First-principles data

Hf4FeZn in #123 | HSE06 | calculated band gap: 0.00 eV
Na3TeF in Pm-3m | HSE06 | calculated band gap: 3.12 eV
(10-11) SrAg2Te2 surface in #164, 7.1 Å slab | HISS | calculated band gap: 2.46 eV
(101) MnGe2 surface in #140, 13.2 Å slab | r2SCAN+rVV10 | calculated band gap: 0.00 eV